DFT results

Ag$_{3}$Te$_{2}$ [P$\bar{4}$2$_{1}$m], (001) facet, 10.2 Å thick
functional: MS-B86bl
density of electronic states g(E) within roughly 0.2 eV on either side of the Fermi level: 0.618 states/eV per atom

K$_{4}$CuAgSbBi [Cm]
functional: HSE06
calculated bandgap energy: 1.54 eV

Ba$_{2}$CdPoO$_{6}$ [Fm$\bar{3}$m]
functional: HSE06
calculated width of the largest electronic gap close to E$_{F}$: 1.756 eV
calculated gap between the highest occupied and lowest unoccupied levels: 0.865 eV

Nb$_{2}$V$_{2}$C$_{3}$ [C2/m], (110) facet, 8.7 Å thick
functional: HSE06
calculated bandgap energy: 0.00 eV